Simulation summary

formula & theory & remark & surface exchange rate per path for the adatom at 25 °C [s⁻¹] & surface exchange rate per path for the adatom at 100 °C [s⁻¹] & surface exchange rate per path for the adatom at 250 °C [s⁻¹] & surface exchange rate per path for the adatom at 400 °C [s⁻¹] \\
\hline
a single Ru adatom on Cu(110) & transition-state theory on RPBE with r²SCAN+rVV10's prefactor & the same calculation in r2SCAN+rVV10 missed its lab check on barriers; the adatom is metastable, as it's lower once it enters or rearranges the surface; the prefactor is assumed, and may be tenfold off & 2.1e+07 & 2.2e+08 & 3.3e+09 & 1.5e+10 \\